Formula, Symmetry, Case, Functional, Remark, Result, lab value
orthorhombic PdSi, -, -, DFT-LDA, doubtful: it includes the strain energy of another functional's geometry, energy of formation -0.63 eV per atom, formation enthalpy -57.8 kJ/mol
monoclinic Al₄BAs₅, "Cm, monoclinic", "neutral arsenic vacancy (site 2 of 5), supercell of 30 atoms", r²SCAN, -, mean outward shift of the defect site's first shell of neighbours 0.406 Å; largest shift of a host atom 0.637 Å, -
(11-20) hexagonal Hf₃Zr surface, "P-6m2, hexagonal", 6.4-Å-thick slab, GGA-PBE, doubtful, density of states within about 0.2 eV of the Fermi level 1.037 states/eV per atom, -
(110) B2 NiAl surface, -, 8.1-Å-thick slab, GGA-PBEsol, -, density of states within about 0.2 eV of the Fermi level 0.494 states/eV per atom, -
monoclinic CoAgAs₄, "P2₁/c, monoclinic", "neutral cobalt vacancy, pure-element reservoirs, 24-atom supercell", MACE-MPA-0 (machine-learned potential), -, defect formation energy 1.70 eV, -
Zr3CN2, P-3m1, "Ta substituting for Zr (next to 3 C and 3 N), 1 in 12", GGA-PBE, doubtful: it includes the strain energy of another functional's geometry, substitution energy 1.11 eV, -
Nb₂SC MAX phase, "P6₃/mmc, hexagonal", "substitutional oxygen impurity at the carbon site, substituted fraction x = 1/8", GGA-PBE, doubtful: it includes the strain energy of another functional's geometry, substitution energy -0.55 eV, -
orthorhombic Ga₂AlP₃, "Imm2, orthorhombic", -, HSE06@PBE, -, theoretical smallest direct gap 2.725 eV, -
rhombohedral WSSe, "R3m, rhombohedral", "freestanding sheet, 1-layer slab", DFT-LDA, doubtful, ionization potential 5.55 eV, -
HfZrS4, P21/m, "sheet, 2 layers", HSE06@PBE, -, theoretical smallest direct gap 2.025 eV, -
rhombohedral AlBN₂, "R3m, rhombohedral", "neutral boron on the aluminum site, pure-element reservoirs, 28-atom supercell", r²SCAN, -, defect formation energy 0.32 eV, -
trigonal CaMn₂PAs, "P3m1, trigonal", "substitutional cadmium impurity at the calcium site, substituted fraction x = 1/6", DFT-LDA, -, density of states within about 0.4 eV of the Fermi level 0.839 states/eV per atom; spin polarisation near the Fermi level -1.56 %; net spin moment of the cell 16.01 μB; largest spin moment on one atom 1.537 μB, -
Ta5Ge3, Fmmm, "neutral Ta vacancy (4-fold site), 32-atom cell, Ta-rich", r²SCAN, doubtful: it includes the strain energy of another functional's geometry, defect formation energy 1.77 eV, -
cubic Laves phase CaPt₂, -, -, revPBE, -, density of states within about 0.4 eV of the Fermi level 0.596 states/eV per atom, -
tetragonal RuNiAl₃, "I4mm, tetragonal", -, GGA-PBE, without LO-TO splitting, top optical phonon 411 cm⁻¹, -
(001) monoclinic LiAg₂ surface, "P2/m, monoclinic", 20.7-Å-thick slab, PBE+D3, doubtful: it includes the strain energy of another functional's geometry, surface energy 1.27 J/m², -
tetragonal LiMnAs, "P4/nmm, tetragonal", "neutral manganese on the arsenic site, pure-element reservoirs, 24-atom supercell", GGA-PBEsol, -, defect formation energy 4.74 eV, -
(11-20) rhombohedral TaCu surface, "R-3m, rhombohedral", 7.0-Å-thick slab, GGA-PBE, -, mean distance to the nearest neighbour 2.623 Å; distance between the film's outermost nuclei 5.340 Å; shortest distance between two atoms 2.523 Å, -
K2S3, Cmc21, "(100) surface, 10.7 Å film", SevenNet-l3i5 (machine-learned potential), -, surface energy 0.19 J/m², -
hexagonal ZrWCS, "P-6m2, hexagonal", "substitutional bromine impurity at the sulfur site (next to 6 Zr), substituted fraction x = 1/8", GGA-PBE, -, density of states within about 0.4 eV of the Fermi level 0.429 states/eV per atom, -
rhombohedral ZnGeHfSnO₆, "R3, rhombohedral", -, DFT-LDA, -, energy of formation -2.28 eV per atom, -
monoclinic Ga₅PAs₄, "Cm, monoclinic", -, r²SCAN, -, lattice constant a 13.19 Å; lattice constant b 3.977 Å; lattice constant c 9.735 Å, -
Ca2Be4As3P, Cm, -, GGA-PBE, doubtful, static permittivity 16.1, -
alpha-Bi₂Se₃, -, -, PBE+D3(BJ), -, shear modulus (Hill average) 24.38 GPa; Young's modulus (Hill average) 60.82 GPa; elastic constant C11 88.02 GPa; elastic constant C12 24.49 GPa; elastic constant C13 26.19 GPa; elastic constant C33 46.71 GPa, "Bi2Se3 (R-3m): Young's modulus 58.6 GPa (film, polycrystalline, (00l)-textured, nanoindentation)"